{"formula": "2H-TaS2", "case": "tin substituting for tantalum (Sn_Ta), site fraction 1/8", "xc": "r²SCAN+D3(BJ)", "unit cell dimension a [Å]": 3.355, "lattice parameter c [Å]": 12.16, "mean distance between the dopant and its 6 nearest neighbours [Å]": 2.572, "ΔV/V (per-atom volumes) [%]": 2.656}
{"formula": "Cu2Al3", "sg": "#164", "xc": "mBEEF", "DOS within ~0.4 eV of EF [states/eV per atom]": 0.250}